DFT results

Formula	Space group	Method	Result
Pd5AgGe	P4/mmm	r²SCAN	field gradient Vzz (Ag) 1.26 ×10²¹ V/m²; field gradient's asymmetry (Ag) 0.00; field gradient Vzz (Ge) -0.18 ×10²¹ V/m²; field gradient's asymmetry (Ge) 0.00; quadrupole coupling size (Ge) 0.854 MHz; highest NQR line (Ge) 0.142 MHz
FrIn<sub>3</sub>I<sub>8</sub>	P-3m1	r2SCAN+rVV10	field gradient Vzz (Fr) -12.6 ×10²¹ V/m²; field gradient's asymmetry (Fr) 0.00
Au<sub>12</sub>In<sub>5</sub>Ga<sub>2</sub>	C2/m	r²SCAN	field gradient Vzz (Ga) -3.55 ×10²¹ V/m²; field gradient's asymmetry (Ga) 0.30; quadrupole coupling size (Ga) 14.7 MHz; highest NQR line (Ga) 7.45 MHz
CaPdF<sub>4</sub>	P2<sub>1</sub>/c	r²SCAN	field gradient Vzz (Ca) 3.93 ×10²¹ V/m²; field gradient's asymmetry (Ca) 0.38; quadrupole coupling size (Ca) 3.88 MHz; highest NQR line (Ca) 0.819 MHz
CaMg<sub>2</sub>Cu<sub>2</sub>Sn<sub>2</sub>	R-3m	r²SCAN	field gradient Vzz (Sn) 3.85 ×10²¹ V/m²; field gradient's asymmetry (Sn) 0.00
Eu<sub>2</sub>BiS<sub>4</sub>	Pnma	r²SCAN	field gradient Vzz (Bi) -13.3 ×10²¹ V/m²; field gradient's asymmetry (Bi) 0.51; quadrupole coupling size (Bi) 136 MHz; highest NQR line (Bi) 22.2 MHz
Hf<sub>2</sub>Ti<sub>2</sub>Nb<sub>3</sub>	R-3m	r²SCAN	field gradient Vzz (Hf) -2.67 ×10²¹ V/m²; field gradient's asymmetry (Hf) 0.00; quadrupole coupling size (Hf) 217 MHz; highest NQR line (Hf) 46.5 MHz; field gradient Vzz (Ti) -0.08 ×10²¹ V/m²; field gradient's asymmetry (Ti) 0.00
Tl2Zr(BO3)2	R-3m	r2SCAN+rVV10	field gradient Vzz (Tl) 8.23 ×10²¹ V/m²; field gradient's asymmetry (Tl) 0.00; field gradient Vzz (Zr) 2.57 ×10²¹ V/m²; field gradient's asymmetry (Zr) 0.00; quadrupole coupling size (Zr) 10.9 MHz; highest NQR line (Zr) 3.27 MHz
Cs2BaUSe4	P2/m	r2SCAN+rVV10	field gradient Vzz (Ba) -7.92 ×10²¹ V/m²; field gradient's asymmetry (Ba) 0.94; quadrupole coupling size (Ba) 45.2 MHz; highest NQR line (Ba) 25.7 MHz
FrInPb	P4/nmm	r²SCAN	field gradient Vzz (Pb) -16.6 ×10²¹ V/m²; field gradient's asymmetry (Pb) 0.00
Cs<sub>2</sub>AgCuCl<sub>4</sub>	Fddd	r2SCAN+rVV10	field gradient Vzz (Cs) -8.92 ×10²¹ V/m²; field gradient's asymmetry (Cs) 0.34; quadrupole coupling size (Cs) 0.740 MHz; highest NQR line (Cs) 0.157 MHz; field gradient Vzz (Ag) 2.83 ×10²¹ V/m²; field gradient's asymmetry (Ag) 0.79
Ag5AuSn	C2/c	r²SCAN	field gradient Vzz (Sn) 19.2 ×10²¹ V/m²; field gradient's asymmetry (Sn) 0.27
In3ZrS6	P21/m	r²SCAN	field gradient Vzz (Zr) 5.43 ×10²¹ V/m²; field gradient's asymmetry (Zr) 0.27; quadrupole coupling size (Zr) 23.1 MHz; highest NQR line (Zr) 6.84 MHz
RbCoHfS<sub>3</sub>	P2<sub>1</sub>/m	r²SCAN	field gradient Vzz (Rb) -4.54 ×10²¹ V/m²; field gradient's asymmetry (Rb) 0.68; quadrupole coupling size (Rb) 14.7 MHz; highest NQR line (Rb) 7.86 MHz; field gradient Vzz (Co) 2.00 ×10²¹ V/m²; field gradient's asymmetry (Co) 0.29
AgZn5Ga2	I4/mmm	r²SCAN	field gradient Vzz (Ag) -7.35 ×10²¹ V/m²; field gradient's asymmetry (Ag) 0.00; field gradient Vzz (Ga) -4.28 ×10²¹ V/m²; field gradient's asymmetry (Ga) 0.50; quadrupole coupling size (Ga) 17.7 MHz; highest NQR line (Ga) 9.20 MHz
BiGeSbO<sub>6</sub>	P312	r²SCAN	field gradient Vzz (Bi) -10.3 ×10²¹ V/m²; field gradient's asymmetry (Bi) 0.00; quadrupole coupling size (Bi) 106 MHz; highest NQR line (Bi) 17.6 MHz; field gradient Vzz (Ge) 1.46 ×10²¹ V/m²; field gradient's asymmetry (Ge) 0.00
Pu<sub>2</sub>BrCl<sub>4</sub>	R-3m	r2SCAN+U	field gradient Vzz (Br) 17.5 ×10²¹ V/m²; field gradient's asymmetry (Br) 0.00; quadrupole coupling size (Br) 131 MHz; highest NQR line (Br) 65.5 MHz
Y2TiRh5B2	P4/mbm	r²SCAN	field gradient Vzz (Y) 8.41 ×10²¹ V/m²; field gradient's asymmetry (Y) 0.32; field gradient Vzz (Ti) -0.27 ×10²¹ V/m²; field gradient's asymmetry (Ti) 0.00; quadrupole coupling size (Ti) 1.62 MHz; highest NQR line (Ti) 0.347 MHz
K<sub>3</sub>YPu<sub>2</sub>Se<sub>6</sub>	C2/m	r2SCAN+rVV10	field gradient Vzz (Y) 1.22 ×10²¹ V/m²; field gradient's asymmetry (Y) 0.04
Mg<sub>2</sub>Ru<sub>2</sub>SnGe	P4mm	r²SCAN	field gradient Vzz (Ge) 1.79 ×10²¹ V/m²; field gradient's asymmetry (Ge) 0.00; quadrupole coupling size (Ge) 8.50 MHz; highest NQR line (Ge) 1.42 MHz
La<sub>8</sub>PdCu<sub>2</sub>	C2/m	r²SCAN	field gradient Vzz (Pd) 4.53 ×10²¹ V/m²; field gradient's asymmetry (Pd) 0.27; quadrupole coupling size (Pd) 72.3 MHz; highest NQR line (Pd) 21.4 MHz; field gradient Vzz (Cu) 3.05 ×10²¹ V/m²; field gradient's asymmetry (Cu) 0.98
LaTiSbO6	P-31c	r²SCAN	field gradient Vzz (La) -6.21 ×10²¹ V/m²; field gradient's asymmetry (La) 0.00; quadrupole coupling size (La) 31.0 MHz; highest NQR line (La) 6.63 MHz; field gradient Vzz (Ti) 1.19 ×10²¹ V/m²; field gradient's asymmetry (Ti) 0.00
BaCaPtO3	C2/m	r²SCAN	field gradient Vzz (Ba) -5.86 ×10²¹ V/m²; field gradient's asymmetry (Ba) 0.37; quadrupole coupling size (Ba) 33.4 MHz; highest NQR line (Ba) 17.1 MHz; field gradient Vzz (Ca) -2.48 ×10²¹ V/m²; field gradient's asymmetry (Ca) 0.20
Tl<sub>3</sub>SbO<sub>7</sub>	Cmcm	r²SCAN	field gradient Vzz (Sb) 6.20 ×10²¹ V/m²; field gradient's asymmetry (Sb) 0.39; quadrupole coupling size (Sb) 81.3 MHz; highest NQR line (Sb) 23.7 MHz